Simulation summary

We ran DFT-r2SCAN on the Y-Ga-Al compound Y₂Ga₃Al₃ (space group Pmmm) and found that its length of lattice vector a is 4.246 Å, its lattice constant b is 4.273 Å and its lattice constant c is 8.388 Å.

When a (110) film of HfAuAg (about 8 Å thick, with Cd for the outermost Ag) is calculated with DFT-PBEsol, the electronic density of states near the Fermi level (within about 0.2 eV) is 0.669 states/eV per atom.

We ran DFT-HSE06 on Sr2Zn3As2O2 (space group I4/mmm) and found that its volume is 17.8 Å³/atom.

When a (110)-oriented film of Ti-Ta-Mo-Ir compound TiTaMoIr (about 9 Å thick, with Ni for the outermost Ir) is calculated with DFT-PBEsol, the electronic density of states near the Fermi level (within about 0.2 eV) is 0.744 states/eV per atom.

When MoNiAs (space group P-62m) is calculated with DFT-PBEsol, the incompressibility is 232 GPa.

We ran HSE12 on the (010) surface of CaPb2Te3 (space group Immm) (9.6 Å film) and found that its calculated band gap E_g is 1.77 eV.

When Ga substituting for Cd in H2CdO2 (space group Cm) (1 in 6) is calculated with r2SCAN+D3(BJ)-ATM (remark: doubtful: it includes the strain energy of another functional's geometry), the energy of substitution is -0.10 eV.

We ran r2SCAN+SOC on the (100) surface of Mg4ScSe5 (space group I4/mmm) (7.7 Å film) and found that its workfunction is 3.18 eV.

When a (110)-oriented film of Sr-Mg-In compound Sr₅MgIn₄ (about 9 Å thick) is calculated with DFT (LDA), the electronic density of states near the Fermi level (within about 0.2 eV) is 0.910 states/eV per atom.

When the strontium magnesium sulfide Sr₂MgS₃ (space group P3̄m1) is calculated with PET-OMat-S (machine-learned potential) (remark: without LO-TO splitting), the maximum zone-center phonon frequency (no LO-TO splitting) is 304 1/cm.

When Ge₂SnSiO₈ (space group P1̄) is calculated with rigid-ion Morse (force field), the volume is 9.7 Å³/atom.

When Y replacing Pt (YPt) in A15 Ti₃Pt (12.5% Y) is calculated with DFT-PBEsol, the electronic density of states near the Fermi level (within about 0.4 eV) is 1.202 states/eV per atom.